Within MACE-MPA-0 (machine-learned potential), ordered In₀.₂₅Ga₁.₂₅Al₀.₅O₃ (space group P1, no. 1) is found to have a formation enthalpy of -2.22 eV per atom.

Ta₃Ir₆CuAu₂ (space group Immm, no. 71) was studied in DFT (r2SCAN), where its formation enthalpy equals -0.40 eV per atom.

Mg4ZnS4Se (space group R3m) was studied in r²SCAN+rVV10, where its formation enthalpy equals -1.52 eV per atom.

SnPtS₂Se₂ (space group C2/m, no. 12) was studied in r²SCAN+D3(BJ), where its formation enthalpy equals -0.48 eV per atom.

Within AM05, YCoIn₅ (space group P4/mmm, no. 123) is found to have a formation enthalpy of -0.31 eV per atom.

Within DFT (LDA), ZrMoRu (space group I4mm, no. 107) (remark: doubtful: it includes the strain energy of another functional's geometry) is found to have a formation enthalpy of -0.07 eV per atom.

Within r²SCAN-L, ZrAuAg₂ (space group I4̄m2, no. 119) is found to have a formation enthalpy of -0.17 eV per atom.

In₄BiP₃ (space group P4̄3m, no. 215) was studied in DFT (LDA), where its formation enthalpy equals -0.10 eV per atom.

Be₂GePbP₄ (space group I4̄, no. 82) was studied in DFT (PBEsol), where its formation enthalpy equals -0.13 eV per atom.

Within hybrid DFT (HSE06), Ti₆In₂O (space group Fm3̄m, no. 225) is found to have a formation enthalpy of -0.77 eV per atom.

Within rSCAN, Li3LuBr6 (space group R3) (remark: doubtful: it includes the strain energy of another functional's geometry) is found to have a formation enthalpy of -1.97 eV per atom.

ordered InP₀.₄As₀.₆ (space group Imm2, no. 44) was studied in DFT (PBEsol), where its formation enthalpy equals -0.20 eV per atom.

Within mBEEF, BiMoN₃ (space group Cmcm, no. 63) is found to have a formation enthalpy of 0.20 eV per atom.

Within hybrid DFT (HSE06), Cu₂IrAg (space group P4/mmm, no. 123) is found to have a formation enthalpy of 0.20 eV per atom.

K₂ScCl₅ (space group P4/mmm, no. 123) was studied in DFT (r2SCAN), where its formation enthalpy equals -2.34 eV per atom.

Within WC, VMnIrPt (space group Pmmm) (remark: doubtful: it includes the strain energy of another functional's geometry) is found to have a formation enthalpy of -0.43 eV per atom.

ScCdPt4 (space group F-43m) was studied in optB88-vdW (remark: doubtful: it includes the strain energy of another functional's geometry), where its formation enthalpy equals -0.70 eV per atom.

Within DFT (LDA), CsKC8N6 (space group Cm) (remark: doubtful: it includes the strain energy of another functional's geometry) is found to have a formation enthalpy of 0.11 eV per atom.

ordered PbHg₀.₅Zn₀.₅S₂ (space group P3m1, no. 156) was studied in AM05, where its formation enthalpy equals -0.35 eV per atom.

Within DFT (PBEsol), IrCo₇ (space group Fm3̄m, no. 225) is found to have a formation enthalpy of 0.04 eV per atom.

Within r²SCAN+SOC, BaPtSi3 (space group I4mm) is found to have a formation enthalpy of -0.64 eV per atom.

Au₂AsPSe₈ (space group P1, no. 1) was studied in r²SCAN+rVV10+SOC, where its formation enthalpy equals -0.03 eV per atom.

Pb₃Sn₂Se₄Te (space group R3m, no. 160) was studied in DFT (r2SCAN), where its formation enthalpy equals -0.53 eV per atom.

Within DFT (PBEsol), NiCrF₆ (space group R3̄, no. 148) is found to have a formation enthalpy of -2.17 eV per atom.

Within hybrid DFT (HSE06), AgTl2AsTe2 (space group I-4m2) is found to have a formation enthalpy of -0.12 eV per atom.

Mg₂Cd₅Te₇ (space group R3m, no. 160) was studied in MACE-MPA-0+D3(BJ) (machine-learned potential), where its formation enthalpy equals -0.48 eV per atom.

Within MACE-MPA-0 (machine-learned potential), SrNiPtZn₂ (space group Cmcm, no. 63) is found to have a formation enthalpy of -0.45 eV per atom.

Pd6AgAu3Sb2 (space group Cm) was studied in PET-MAD-S 1.6 (machine-learned potential), where its formation enthalpy equals -0.25 eV per atom.

Within DFT (r2SCAN), Ag₄TiTe₂S₂ (space group C2, no. 5) is found to have a formation enthalpy of -0.46 eV per atom.

Ba2Cu2HfSe5 (space group C2/m) was studied in SOGGA, where its formation enthalpy equals -1.28 eV per atom.

Within LAK, AgCuAl₂S₄ (space group I4̄2m, no. 121) (remark: doubtful: it includes the strain energy of another functional's geometry) is found to have a formation enthalpy of -0.97 eV per atom.

Within DFT (PBEsol), Nb2W3Ta4 (space group P-3m1) is found to have a formation enthalpy of -0.06 eV per atom.